Simulation summary

According to MACE-MPA-0 (machine-learned potential), Cu1 Nb1 S3 (space group C2/m, No. 12) (remark: without LO-TO splitting) has a highest optical phonon frequency at Γ of 411 cm^-1. At the PET-OMat-S (machine-learned potential) level, C1 Hf2 Rh6 (space group Fm-3m, No. 225) (remark: without LO-TO splitting) shows a highest optical phonon frequency at Γ of 555 cm^-1. At the LDA level, Co1 Fe1 Ni6 (space group P4/mmm, No. 123) (remark: without LO-TO splitting) shows a highest optical phonon frequency at Γ of 298 cm^-1. At the rVV10 level, C10H4Br2N4S4 (space group P21/c, No. 14) (remark: without LO-TO splitting) shows a highest optical phonon frequency at Γ of 3140 cm^-1. According to HSE06, Mn4 Mo1 Ti1 (space group F-43m, No. 216) (remark: without LO-TO splitting) has a highest optical phonon frequency at Γ of 327 cm^-1. According to PBEsol, Ge4 Hf4 Mo1 Ta1 Zr2 (space group I4mm, No. 107) (remark: without LO-TO splitting) has a highest optical phonon frequency at Γ of 264 cm^-1. According to PET-OMat-S (machine-learned potential), YIn2BiTe4 (space group P2/m) (remark: without LO-TO splitting) has a highest optical phonon frequency at Γ of 151 cm^-1. At the PBEsol level, Ru6Zn5P (space group Immm) (remark: without LO-TO splitting) shows a highest optical phonon frequency at Γ of 354 cm^-1. According to PET-OMat-S (machine-learned potential), Co3 Ge1 Ni3 Si5 (space group Pmm2, No. 25) (remark: without LO-TO splitting) has a highest optical phonon frequency at Γ of 412 cm^-1. According to PET-OMat-S+D3(BJ) (machine-learned potential), Xe (space group P63/mmc, No. 194) (at 4.5 GPa) (remark: without LO-TO splitting) has a highest optical phonon frequency at Γ of 90 cm^-1. According to PET-OMat-S (machine-learned potential), Ag1 Cu4 Rh3 (space group P2/m, No. 10) (remark: without LO-TO splitting) has a highest optical phonon frequency at Γ of 260 cm^-1. According to PET-MAD-S 1.6 (machine-learned potential), Al1 In1 S2 Te2 Zn1 (space group C2, No. 5) (remark: without LO-TO splitting) has a highest optical phonon frequency at Γ of 425 cm^-1.